[r2SCAN+U] Ni3Fe2GeO8 in R-3m: max. atomic moment = 3.70 Bohr magnetons, saturation magnetization = 0.33 T, energy by which FM order is favored over the best competing order = -133 meV per magnetic atom
[G₀W₀@r2SCAN] F15 H2 N1 O1 Rb4 Ti2 in P1, start: r²SCAN: minimum direct gap from r²SCAN-based G₀W₀ = 6.90 eV